First-principles data

[a collision-limit estimate on r2SCAN-D4//PBE0-D3(BJ)] gas-phase reaction WF5Cl → WF5 + Cl (remark: not checked against measurements): log10 of an upper bound on the high-pressure rate constant in s⁻¹ (200 °C) = -21.5, log10 of an upper bound on the high-pressure rate constant in s⁻¹ (300 °C) = -14.7, log10 of an upper bound on the high-pressure rate constant in s⁻¹ (400 °C) = -9.8
[a collision-limit estimate on ωB97M(2)//PBE0-D3(BJ)] gas-phase reaction [ScBr3]2 → 2 ScBr3 (remark: not checked against measurements): log10 of an upper bound on the high-pressure rate constant in s⁻¹ (200 °C) = -3.3, log10 of an upper bound on the high-pressure rate constant in s⁻¹ (300 °C) = 0.6, log10 of an upper bound on the high-pressure rate constant in s⁻¹ (400 °C) = 3.3
[a collision-limit estimate on PBE0-D3(BJ)] gas-phase reaction VO(OtBu)3 → VO(OtBu)2 + OtBu (remark: not checked against measurements): log10 of an upper bound on the high-pressure rate constant in s⁻¹ (200 °C) = -16.4, log10 of an upper bound on the high-pressure rate constant in s⁻¹ (300 °C) = -9.6, log10 of an upper bound on the high-pressure rate constant in s⁻¹ (400 °C) = -4.9
[a collision-limit estimate on r2SCAN-D4//PBE0-D3(BJ)] gas-phase reaction IrCp(C2H4)(CO) → IrCp(CO) + C2H4 (remark: not checked against measurements; a ground state's spin is unsure): log10 of an upper bound on the high-pressure rate constant in s⁻¹ (200 °C) = -8.1, log10 of an upper bound on the high-pressure rate constant in s⁻¹ (300 °C) = -3.4, log10 of an upper bound on the high-pressure rate constant in s⁻¹ (400 °C) = -0.1
[a collision-limit estimate on ωB97M(2)//PBE0-D3(BJ)] gas-phase reaction Ge(NEtMe)2 → Ge(NEtMe) + NEtMe (remark: not checked against measurements): log10 of an upper bound on the high-pressure rate constant in s⁻¹ (200 °C) = -11.6, log10 of an upper bound on the high-pressure rate constant in s⁻¹ (300 °C) = -5.9, log10 of an upper bound on the high-pressure rate constant in s⁻¹ (400 °C) = -2.0
[a collision-limit estimate on PBE0-D3(BJ)] gas-phase reaction Mo(vinyl)F5 → MoF5 + vinyl (remark: not checked against measurements): log10 of an upper bound on the high-pressure rate constant in s⁻¹ (200 °C) = 5.3, log10 of an upper bound on the high-pressure rate constant in s⁻¹ (300 °C) = 7.8, log10 of an upper bound on the high-pressure rate constant in s⁻¹ (400 °C) = 9.6
[a collision-limit estimate on CCSD(T)//PBE0-D3(BJ)] gas-phase reaction RuH2(CO)4 → RuH2(CO)3 + CO (remark: not checked against measurements): log10 of an upper bound on the high-pressure rate constant in s⁻¹ (200 °C) = 1.6, log10 of an upper bound on the high-pressure rate constant in s⁻¹ (300 °C) = 4.5, log10 of an upper bound on the high-pressure rate constant in s⁻¹ (400 °C) = 6.5
[a collision-limit estimate on r2SCAN-D4//PBE0-D3(BJ)] gas-phase reaction MoI4 → MoI3 + I (remark: not checked against measurements): log10 of an upper bound on the high-pressure rate constant in s⁻¹ (200 °C) = -8.9, log10 of an upper bound on the high-pressure rate constant in s⁻¹ (300 °C) = -4.3, log10 of an upper bound on the high-pressure rate constant in s⁻¹ (400 °C) = -1.0
[a collision-limit estimate on r2SCAN-D4//PBE0-D3(BJ)] gas-phase reaction ReCp(CO)2(thf) → ReCp(CO)(thf) + CO, thf: tetrahydrofuran (remark: not checked against measurements): log10 of an upper bound on the high-pressure rate constant in s⁻¹ (200 °C) = -12.9, log10 of an upper bound on the high-pressure rate constant in s⁻¹ (300 °C) = -7.5, log10 of an upper bound on the high-pressure rate constant in s⁻¹ (400 °C) = -3.7
[a collision-limit estimate on PBE0-D3(BJ)] gas-phase reaction Ge(vinyl)4 → Ge(vinyl)3 + vinyl (remark: not checked against measurements): log10 of an upper bound on the high-pressure rate constant in s⁻¹ (200 °C) = -18.1, log10 of an upper bound on the high-pressure rate constant in s⁻¹ (300 °C) = -11.5, log10 of an upper bound on the high-pressure rate constant in s⁻¹ (400 °C) = -6.9
[a collision-limit estimate on PBE0-D3(BJ)] gas-phase reaction SnH2Me2 → SnH2Me + Me (remark: not checked against measurements): log10 of an upper bound on the high-pressure rate constant in s⁻¹ (200 °C) = -12.7, log10 of an upper bound on the high-pressure rate constant in s⁻¹ (300 °C) = -7.3, log10 of an upper bound on the high-pressure rate constant in s⁻¹ (400 °C) = -3.5
[a collision-limit estimate on r2SCAN-D4//PBE0-D3(BJ)] gas-phase reaction Li(iPr-amd) → Li + iPr-amd, iPr-amd: N,N'-diisopropylacetamidinato (remark: not checked against measurements): log10 of an upper bound on the high-pressure rate constant in s⁻¹ (200 °C) = -21.5, log10 of an upper bound on the high-pressure rate constant in s⁻¹ (300 °C) = -14.8, log10 of an upper bound on the high-pressure rate constant in s⁻¹ (400 °C) = -10.1